DFT results

At the TASK level, Ir(Pt) in L12 Pt3Ti (substituted fraction x = 1/24) shows a density of states within about 0.4 eV of the Fermi level of 0.463 states/eV per atom.

At the rVV10 level, LaAuSTe (R-3m) shows a formation energy of -1.27 eV per atom.

At the r2SCAN level, Cd(Zn) in hexagonal GaZnHf4N2 (P-6m2) (substituted fraction x = 1/4) shows a density of states within about 0.4 eV of the Fermi level of 0.299 states/eV per atom.

At the r2SCAN level, Na(Sr) in K2NiF4-type SRO214 (substituted fraction x = 1/10) shows a lattice constant a of 3.831 Å, a lattice constant c of 12.79 Å, a mean distance from the doped site to its 9 nearest neighbours of 2.716 Å and a change in volume per atom of -1.025 %.

According to LDA, K(Ca) (site 1 of 2) in monoclinic tricalcium divanadate (C2/m) (with 16.7% potassium) (remark: doubtful) has a net spin moment of the cell of 0.000 μB and a largest spin moment on one atom of 0.000 μB.

At the r2SCAN-L level, orthorhombic SnGa2Ti5 (Fmmm) shows a density of states within about 0.4 eV of the Fermi level of 1.240 states/eV per atom.

According to PBEsol, Bi(Sn) in monoclinic Ti3SnO7 (P21/m) (substituted fraction x = 1/4) (remark: doubtful) has a net spin moment of the cell of 0.258 μB and a largest spin moment on one atom of 0.035 μB.

According to r2SCAN, V(Pd)⁰ (11-fold site) in tetragonal SnPd5Ge (P4/mmm) (simulation box of 28 atoms) has a density of states within about 0.4 eV of the Fermi level of 0.238 states/eV per atom.

At the r2SCAN level, tetragonal Ag3Au4Pd (I4/mmm) shows a formation energy of -0.10 eV per atom.

According to PBEsol, hexagonal tin(IV) oxide (P6322) has a formation energy of -1.31 eV per atom. Experimentally, SnO2 (tetragonal, P42/mnm) has a formation enthalpy of -577.6 kJ/mol (298.15 K).

At the LDA+SOC level, a film, in (100) orientation, of Pt8Ti (thickness: approx. 8 Å) shows a calculated band gap of 0.00 eV.

According to r2SCAN+rVV10, the (0001) surface of rhombohedral Co3Fe4 (R-3m) (11.3-Å-thick slab) (remark: doubtful: it includes the strain energy of another functional's geometry) has a surface energy of 2.95 J/m².